| Crystal | Symmetry | Case | Functional | N(EF) [states/(eV atom)] |
|---|---|---|---|---|
| elemental rhodium (Rh) | Fm-3m | In randomly substituted for Rh, 2.9 defects per 100 lattice sites | r²SCAN on PBEsol geometries | 1.2 |